Simulation summary

hybrid DFT (HSE06) predicts that Sn2ZrS4Te2 (P-3m1) (at 8 GPa) has an average DOS within approximately ±0.2 eV of the Fermi level of 0.201 states/eV per atom.
DFT (PBEsol) gives ordered CdS0.25Se0.75 (No. 156) an average volume per atom of 27.4 Å³/atom.
DFT (r2SCAN) predicts that ordered In0.25Ga0.25Al0.5P0.5Sb0.25As0.25 (No. 8) (-1% equibiaxial strain in (010)) has a maximum first-shell bond length around gallium of 2.568 angstrom and a strain component in the direction normal to (010) of 0.640 %.
PET-MAD-S 1.6+D3(BJ) (machine-learned potential) gives Sc2In2N3F3 (No. 5) a heat of formation of -2.03 eV/atom.
hybrid DFT (HSE06) predicts that PbIn2O4 (No. 227) (cell parameters taken from CaIn2O4) has a bulk modulus B_0 of 173 GPa.
MS-B86bl gives C15 ZrFe2 an average DOS within approximately ±0.2 eV of the Fermi level of 0.632 states/eV per atom, a spin polarisation near the Fermi level of -7.47 % and a maximum site-projected spin moment of 2.094 μ_B. As measured, it has an ordered moment of 1.56 μB (MgCu2 type, for Fe).
DFT (PBEsol) gives NaClF (No. 139) an average volume per atom of 17.1 Å³/atom.
r²SCAN+rVV10 gives WMo2Se2Te4 (P3m1) an average volume per atom of 24.7 Å³/atom.